DFT-r2SCAN run on LaPd3S4 (space group Pm-3n), P replacing S (P_S), substituted fraction x = 1/16 finished: cell length a = 6.764 Å, mean dopant–neighbour distance over the 3 closest atoms = 2.354 Å, atomic volume change ΔΩ/Ω0 = -0.054 %
DFT-r2SCAN run on Hg2As3Br (space group C2/c), Al substituting for Hg, 1 in 12 finished: cell length a = 8.261 Å, unit-cell edge length b = 9.399 Å, cell parameter along the c axis = 8.258 Å, mean dopant–neighbour distance over the 2 closest atoms = 2.503 Å, atomic volume change ΔΩ/Ω0 = 1.061 %
r2SCAN+D3(BJ) run on AlB2-type yttrium disilicide finished: mean density of states in a window of roughly ±0.4 eV centred on EF = 0.510 states/eV per atom
DFT-PBEsol run on Th5Pb4 (space group P63/mcm), As substituting for Pb (9-fold site), 1 in 16 finished: ΔE_sub = -1.18 eV
DFT-HSE06 run on FrAuI2Cl(100) slab (space group I4/mmm), 8.1 Å thick layer finished: nearest-neighbor distance averaged over all atoms = 2.764 Å, distance between the top and bottom atomic planes of the slab = 8.059 Å, minimum interatomic distance = 2.284 Å
vdW-DF2 run on NiCu2Sn4 (space group C2/m) finished: calculated bandgap energy = 0.00 eV
DFT-PBEsol run on Sc2Pt4AlSi3 (space group P-4m2), In replacing Si (In_Si) (8-fold site), substituted fraction x = 1/12 finished: ΔE_sub = 1.07 eV
DFT-HSE06 run on Hf6AgSb2(10-10) slab (space group P-62m), 13.3 Å thick layer finished: E_vac − EF = 4.02 eV